Computed values

compound; case; functional; remark; avg. ICOHP (Mo–Mo back bonds, intact), before modification, surface Mo binding 1 added S [eV]; back-bond strength as mean ICOHP after modification, intact Mo–Mo bonds of surface Mo bonded to 1 added S [eV]
initially clean Mo(211) after adsorption of 6.2 S atoms per nm²; surface unit cell of 0.97 nm²; r2SCAN+rVV10; "from a provisional projection; r2SCAN+rVV10's magnetism here may be an artefact"; -2.28; -2.10